Computed values

## CuTa (P4/nmm)
PBEsol results
transverse speed of sound in a polycrystal: 1.776 km/s
elastic Debye temperature: 244.5 K

## InPd$_{6}$V (P4/mmm)
PBEsol results
transverse speed of sound in a polycrystal: 2.686 km/s
elastic Debye temperature: 364.4 K

## Pt$_{4}$FeMn$_{3}$ (P4/mmm)
PBEsol results
remark: not the ground state
transverse speed of sound in a polycrystal: 2.236 km/s
elastic Debye temperature: 308.5 K

## BiAuCs$_{2}$ (Cmcm)
r²SCAN results
transverse speed of sound in a polycrystal: 0.817 km/s
elastic Debye temperature: 77.08 K

## In2GaAl2N5 (I-4m2)
PBEsol results
transverse speed of sound in a polycrystal: 3.795 km/s
elastic Debye temperature: 543.4 K

## ordered Cs$_{1.5}$K$_{0.5}$AgP (Pm)
HSE06 results
transverse speed of sound in a polycrystal: 1.230 km/s
elastic Debye temperature: 126.7 K

## ordered Cs$_{0.5}$K$_{1.5}$S (Ibam)
MACE-MPA-0 (machine-learned potential) results
transverse speed of sound in a polycrystal: 1.962 km/s
elastic Debye temperature: 193.8 K

## ordered Ga$_{0.75}$Al$_{0.25}$P$_{0.75}$As$_{0.25}$ (Pmm2)
r²SCAN results
transverse speed of sound in a polycrystal: 3.675 km/s
elastic Debye temperature: 440.4 K

## SrMgS2 (Pmmn)
r²SCAN results
transverse speed of sound in a polycrystal: 3.120 km/s
elastic Debye temperature: 361.9 K

## NBT (P4mm)
HISS results
transverse speed of sound in a polycrystal: 2.622 km/s
elastic Debye temperature: 374.0 K

## Co2PtNiN (P4/mmm), at 10 GPa
r²SCAN results
transverse speed of sound in a polycrystal: 2.917 km/s
elastic Debye temperature: 445.8 K

## Co$_{4}$MoHf$_{5}$ (P4/mmm)
r²SCAN results
transverse speed of sound in a polycrystal: 2.487 km/s
elastic Debye temperature: 325.2 K